| Crystal | System | Theory | Remark | Result |
|---|---|---|---|---|
| single Bi adatom on the Rh(100) surface | - | transition-state theory on RPBE with r²SCAN+rVV10's prefactor | the same calculation in r2SCAN+rVV10 missed its lab check on barriers | single-path hopping rate in the most favourable direction at 25 °C 0.084 s⁻¹; single-path hopping rate in the most favourable direction at 100 °C 40 s⁻¹; single-path hopping rate in the most favourable direction at 250 °C 46000 s⁻¹; single-path hopping rate in the most favourable direction at 400 °C 2.3e+06 s⁻¹ |
| m-Hf<sub>0.5</sub>Zr<sub>0.5</sub>O<sub>2</sub> (001) slab in vacuum (P21/c, 6 cation layers) | Hf and Zr in alternate planes, 2×1 cell, bare, doped with 1 Ti for Hf per 53 Å² cell, dopants in the second cation layer at the face with the lower vacuum level before doping | PBEsol on r²SCAN+rVV10 geometries | the same calculation in r2SCAN+rVV10 missed its lab check | segregation energy relative to the slab center (negative = favorable) -0.089 eV per Ti |